DFT results

With r²SCAN+rVV10, we obtain for the (10-14) surface plane of ordered Sb2Te0.5Se2.5 (R-3m, #166) a surface energy of 0.36 J/m².
With r²SCAN, we obtain for CHf2Tl (P63/mmc, #194) a compression modulus of 138 GPa.
With Boltzmann equation in r²SCAN+U, we obtain for ilmenite-type MgMnO3 (temperature: 300) (remark: without scattering by spins) a mean phonon thermal conductivity κph at room temperature calculated using r2SCAN with a Hubbard U correction of 22.3 W/m·K, a minimum over directions of the lattice thermal conductivity κl at room temperature from Boltzmann transport using r2SCAN with a Hubbard U correction of 18.21 W/m·K and a κL,max/κL,min at room temperature from the r²SCAN+U phonon BTE of 1.34.
With r²SCAN+rVV10, we obtain for GeO3Ti (R3m, #160) a modulus of rigidity of 38 GPa and a Young modulus of 105 GPa.
Calculations on the (010) surface plane of orthorhombic calcium manganese oxide with r²SCAN+U (remark: may be polar) yield a surface energy of 1.45 J/m².
Calculations on the (010) surface plane of CaCu2GeSnTe4 (P1, #1) with r²SCAN+rVV10 yield a surface energy of 0.45 J/m².
Calculations on FeNaO4Pt (P2/m, #10) with r²SCAN+U yield an enthalpy of formation of -1.37 eV per atom.
Calculations on the (010) surface of TlGa3O6 (Cm) with r²SCAN yield a surface energy of 1.15 J/m².
Calculations on B2CrTa (Amm2, #38) with r²SCAN yield an enthalpy of formation of -0.57 eV per atom.
Calculations on BMgRh (Fddd, #70) with r²SCAN yield a density ρ of 6.17 g/cc, a cohesive energy of 4.81 eV per atom and a DOS(EF) of 0.087 per eV per atom.
Calculations on BiPdPr4Te3 (R3m, #160) with r²SCAN+rVV10 yield a mean interband contribution to Im ε between 800 and 2500 nm of 6.3, a mean absorption cross section per unit volume of a small sphere in water at wavelengths from 700 to 1350 nm of 18.1 μm² per μm³ and a mean absorption cross section per unit volume of a small sphere in water at wavelengths from 400 to 700 nm of 13.3 μm² per μm³.
With r²SCAN, we obtain for CrRh3 (P63/mmc, #194) a compression modulus of 233 GPa.
With r²SCAN, we obtain for NiO6TaV (C2/m, #12) a max. atomic moment of 1.62 μB, a μ0M of 0.00 T and an energy advantage of parallel spin alignment over the best alternative arrangement of -8 meV per magnetic atom.
With r²SCAN, we obtain for ordered NiIn0.5Ga0.5 (P63/mmc, #194) (spin-orbit: if heavy) an electron-phonon resistivity at room temperature along the direction of highest conductivity of 5.95 μΩ-cm, a ratio of the resistivity along the least conductive direction to that along the most conductive of 1.83, a phonon contribution to the resistivity at 77 K from Ziman's formula with the r2SCAN functional and any spin-orbit coupling (SOC) correction of 1.09 μΩ-cm, a temperature coefficient of the phonon-limited resistivity at room temperature (r2SCAN, with any spin-orbit correction) of 0.361 % per K, a Drude relaxation time at room temperature (r2SCAN, with any spin-orbit correction) of 20.7 fs and a plasma energy ħω_p calculated with r2SCAN, including any SOC shift of 5.80 eV.
Calculations on SSe2 (C2, #5) with TASK yield a calculated smallest vertical gap minus fundamental gap at the TASK level of 0.22 eV.
Calculations on Na2S3Sn2 (Cm, #8) with r²SCAN yield a density ρ of 3.46 g/cc, a signed distance to the hull of all other phases (positive above) of -3 meV atom⁻¹ and a cohesive energy of 3.39 eV per atom.